Calculated properties

Q: What does r2SCAN+rVV10 give for a free-standing HfO2 slab (parent phase: antipolar orthorhombic Pbca, orientation: (100), cation layers: 6) (indexed on a 10.0 × 5.2 × 5.0 Å cell, at -3% biaxial strain, bare) (remark: not checked against measurements; it may have no barrier to the lower form; only metastable; the k-mesh can miss a band edge)?
A: The ionisation energy on the higher-vacuum-level side is 7.76 eV, the ionization energy (IE) on the side with the lower vacuum energy is 7.71 eV, the electron affinity (EA) at the higher-vacuum-level face is 3.60 eV and the χ (surface with lower E_vac) is 3.55 eV.

Task: estimate the r2SCAN+rVV10 result for a free-standing (112) film of 8 cation layers cut from tetragonal (P42/nmc) Hf0.5Zr0.5O2 (indexed on a 3.6 × 3.6 × 5.2 Å cell, Hf and Zr in alternate planes, with 2 H2O taken up on each face per 37 Å² cell) (remark: not checked against measurements; it may have no barrier to the lower form; sensitive to the arrangement of H; only metastable; the k-mesh can miss a band edge).
Answer: ionisation energy on the higher-vacuum-level side 6.29 eV, ionization energy (IE) on the side with the lower vacuum energy 5.84 eV, electron affinity (EA) at the higher-vacuum-level face 1.99 eV and χ (surface with lower E_vac) 1.54 eV